Computed values

## BaSr2Zr2PbO9 (P3m1)
DFT (PBEsol) results
formation energy: -2.85 eV/atom

## V3MnRe2Co3Pt3 (P-1)
MACE-MPA-0 (machine-learned potential) results
formation energy: -0.28 eV/atom

## ordered GeSe0.25S0.25Te0.5, 2D form
DFT (PBEsol) results
formation energy: -0.07 eV/atom

## MnFe2PdNi2 (P4/mmm)
SevenNet-0 (machine-learned potential) results
formation energy: 0.03 eV/atom

## Ni5PdFe2 (I4/mmm)
RPA@PBEsol results
remark: doubtful: it includes the strain energy of another functional's geometry
formation energy: -0.12 eV/atom

## BaTaSe3 (P63/mmc)
DFT (PBEsol) results
formation energy: -1.31 eV/atom

## ordered La2AsTe0.5S0.5 (Imma)
DFT (PBEsol) results
formation energy: -1.74 eV/atom

## AgAsSe (Pnma)
DFT (PBEsol) results
formation energy: -0.02 eV/atom